Calculated properties

When C16H4I4N4 (space group P-1, triclinic) is calculated with CAM-B3LYP+SOC, the calculated smallest direct gap is 4.780 eV.
When ZnMgAsO4F (space group C2/c, monoclinic) is calculated with B3LYP, the calculated smallest direct gap is 5.023 eV.
When MgLi2SiS4 (space group Aem2, orthorhombic) is calculated with r2SCAN (remark: doubtful: it includes the strain energy of another functional's geometry), the formation energy from the elements is -1.18 eV atom⁻¹.
When Li2AgAuSb4 (space group P1, triclinic) is calculated with PET-MAD-S 1.6 (machine-learned potential), the bulk modulus K is 18 GPa.